First-principles data

Task: estimate the r2SCAN result for Cu4In3AlO8 (P2/m, monoclinic) (4 GPa).
Answer: lattice constant a 5.499 Å, lattice constant b 3.142 Å, lattice constant c 11.63 Å, density 6.296 g/cm³, mean distance to the nearest neighbour 1.894 Å and shortest distance from O to its first shell of neighbours 1.828 Å

Task: estimate the PBEsol result for Ti5C2N3 (R-3m).
Answer: lattice constant a 2.998 Å, lattice constant c 36.76 Å, density 5.315 g/cm³ and mean distance to the nearest neighbour 2.113 Å

Task: estimate the LDA result for CdMg5Te6 (C2, monoclinic) (+1% strain applied along the [010] axis).
Answer: lattice constant a 7.184 Å, lattice constant b 4.247 Å, lattice constant c 20.34 Å, density 5.354 g/cm³, mean distance to the nearest neighbour 2.863 Å and shortest distance from Cd to its first shell of neighbours 2.796 Å

Q: What does PBE give for Hf4CN3 (Cmmm, orthorhombic) (-0.5% biaxial strain parallel to (001))?
A: The lattice constant a is 6.441 Å, the lattice constant b is 9.104 Å, the lattice constant c is 3.246 Å, the density is 13.40 g/cm³, the mean distance to the nearest neighbour is 2.269 Å and the shortest distance from C to its first shell of neighbours is 2.255 Å.

Q: What does PBE+U give for NaLa4NiO8 (Cmmm, orthorhombic)?
A: The lattice constant a is 5.511 Å, the lattice constant b is 12.74 Å and the lattice constant c is 5.531 Å.

Task: estimate the r2SCAN result for Ga3AlAs4 (P3m1).
Answer: lattice constant a 3.999 Å, lattice constant c 13.18 Å, density 4.877 g/cm³ and mean distance to the nearest neighbour 2.453 Å

Task: estimate the PBEsol result for HgZn2SeTe2 (P3m1).
Answer: lattice constant a 4.293 Å, lattice constant c 10.62 Å, density 6.519 g/cm³, mean distance to the nearest neighbour 2.602 Å, shortest distance from Hg to its first shell of neighbours 2.630 Å and longest distance from Hg to its first shell of neighbours 2.759 Å

Q: What does PBE give for AgNiCu2Al4 (Pmmm, orthorhombic)?
A: The lattice constant a is 2.998 Å, the lattice constant b is 5.858 Å, the lattice constant c is 6.301 Å, the density is 6.027 g/cm³, the mean distance to the nearest neighbour is 2.581 Å and the shortest distance from Ag to its first shell of neighbours is 2.707 Å.

Q: What does LDA give for Ag5NiSn2 (Pmm2, orthorhombic) (+1% strain applied along the [100] axis)?
A: The lattice constant a is 4.611 Å, the lattice constant b is 5.698 Å, the lattice constant c is 5.074 Å, the density is 10.41 g/cm³, the mean distance to the nearest neighbour is 2.776 Å and the shortest distance from Ni to its first shell of neighbours is 2.703 Å.

Task: estimate the PBEsol result for CoPt2Ni3 (Cm).
Answer: lattice constant a 11.06 Å, lattice constant b 2.635 Å, lattice constant c 5.142 Å, density 14.20 g/cm³, mean distance to the nearest neighbour 2.520 Å and β of the conventional cell 102.7 °

Q: What does PBEsol give for LuGa2AlS6 (R3, rhombohedral) (+4.5% biaxial strain parallel to (0001))?
A: The lattice constant a is 6.538 Å, the lattice constant c is 16.31 Å, the density is 4.405 g/cm³, the mean distance to the nearest neighbour is 2.440 Å, the shortest distance from Lu to its first shell of neighbours is 2.671 Å and the longest distance from Lu to its first shell of neighbours is 2.693 Å.

Task: estimate the PBE result for Zr2FeCo3 (R-3m, rhombohedral).
Answer: lattice constant a 4.967 Å, lattice constant c 11.73 Å, density 8.252 g/cm³ and mean distance to the nearest neighbour 2.555 Å

Q: What does PBE give for MgGeO2 (C2/m, monoclinic)?
A: The lattice constant a is 4.358 Å, the lattice constant b is 4.255 Å, the lattice constant c is 10.94 Å, the density is 4.224 g/cm³, the mean distance to the nearest neighbour is 2.048 Å and the β of the conventional cell is 91.77 °.

Q: What does PBEsol give for NiAl2 (P-3m1)?
A: The lattice constant a is 2.783 Å, the lattice constant c is 6.063 Å, the density is 4.600 g/cm³ and the mean distance to the nearest neighbour is 2.455 Å.

Task: estimate the PBE result for Ge2Si3C3Sn2 (R3m, rhombohedral) (+2.4% biaxial strain parallel to (0001)).
Answer: lattice constant a 3.714 Å, lattice constant c 44.89 Å, density 4.672 g/cm³, mean distance to the nearest neighbour 2.124 Å, shortest distance from Ge to its first shell of neighbours 2.344 Å and longest distance from Ge to its first shell of neighbours 2.399 Å

Q: What does PBE give for Hf5CoSn3 (P63/mcm)?
A: The lattice constant a is 8.613 Å and the lattice constant c is 5.757 Å.

Q: What does PBEsol give for Ba3Y2S6 (I4/mmm, tetragonal)?
A: The lattice constant a is 5.116 Å, the lattice constant c is 24.80 Å, the density is 4.002 g/cm³, the mean distance to the nearest neighbour is 2.708 Å, the shortest distance from S to its first shell of neighbours is 2.506 Å and the longest distance from S to its first shell of neighbours is 2.613 Å.

Q: What does PBEsol give for SnTiO2S (Pmm2, orthorhombic) (5 GPa)?
A: The lattice constant a is 3.801 Å, the lattice constant b is 4.800 Å, the lattice constant c is 3.944 Å, the density is 5.322 g/cm³, the mean distance to the nearest neighbour is 2.106 Å and the mean distance from the S site to its 2 nearest neighbours is 2.405 Å.

Q: What does PBEsol give for TiTaGeSi3 (C2) (at 4.5 GPa)?
A: The lattice constant a is 4.777 Å, the lattice constant b is 8.234 Å, the lattice constant c is 4.912 Å, the density is 7.582 g/cm³, the mean distance to the nearest neighbour is 2.538 Å and the shortest distance from Ta to its first shell of neighbours is 2.571 Å.

Q: What does r2SCAN give for ScBa2BiO6 (P4/mmm, tetragonal) (P4/mmm ordering, 33% unlike pairs)?
A: The lattice constant a is 4.218 Å, the lattice constant c is 8.401 Å, the density is 6.938 g/cm³ and the mean distance to the nearest neighbour is 2.237 Å.

Q: What does PBEsol give for K2Br3 (R-3c, rhombohedral) (8 GPa)?
A: The lattice constant a is 8.124 Å, the lattice constant c is 13.25 Å, the density is 4.183 g/cm³, the mean distance to the nearest neighbour is 2.898 Å, the shortest distance from Br to its first shell of neighbours is 2.954 Å and the longest distance from Br to its first shell of neighbours is 2.974 Å.

Q: What does PBEsol give for Ti2NbVN4 (R3m)?
A: The lattice constant a is 2.978 Å, the lattice constant c is 29.33 Å, the density is 6.536 g/cm³, the mean distance to the nearest neighbour is 2.088 Å, the shortest distance from N to its first shell of neighbours is 2.051 Å and the longest distance from N to its first shell of neighbours is 2.186 Å.

Q: What does PBE give for PbSi3C2Ge2 (Pm)?
A: The lattice constant a is 6.246 Å, the lattice constant b is 3.211 Å, the lattice constant c is 14.22 Å, the density is 5.461 g/cm³, the mean distance to the nearest neighbour is 2.134 Å and the β of the conventional cell is 100.9 °.

Q: What does PBE+U give for Li5V2F13 (C2/m, monoclinic)?
A: The lattice constant a is 10.71 Å, the lattice constant b is 5.082 Å, the lattice constant c is 7.843 Å and the β of the conventional cell is 97.60 °.